Computed values

Calculations on AgYSrSe3 in Cmcm with SevenNet-0 (machine-learned potential) (remark: without LO-TO splitting) yield a top zone-centre optical mode of 164 cm-1. Calculations on Al4GaN2P3 in I-4m2 (under biaxial strain of +1.6% in the (001) plane, other dimensions fixed) with SG4 (remark: without LO-TO splitting) yield a top zone-centre optical mode of 553 cm-1. With r2SCAN, we obtain for Tl2SiSe3 in P-1 (biaxially strained by -2.4% in the (001) plane) (remark: without LO-TO splitting) a top zone-centre optical mode of 457 cm-1. Calculations on Bi2PtLa in P4/nmm with PBEsol (remark: without LO-TO splitting) yield a top zone-centre optical mode of 128 cm-1. Calculations on AgCuY2C in P4/mmm with PBEsol (remark: without LO-TO splitting) yield a top zone-centre optical mode of 703 cm-1. With MACE-MPA-0 (machine-learned potential), we obtain for Al5In2N4As3 in Cm (with the lattice vectors of In2Ga5N4As3) (remark: without LO-TO splitting) a top zone-centre optical mode of 616 cm-1. With PET-MAD-S 1.6 (machine-learned potential), we obtain for Ga3N2As in P3m1 (biaxially strained by -2% in the (10-10) plane) (remark: without LO-TO splitting) a top zone-centre optical mode of 691 cm-1. With r2SCAN, we obtain for WCs2O2S2 in C2/c (remark: without LO-TO splitting) a top zone-centre optical mode of 903 cm-1.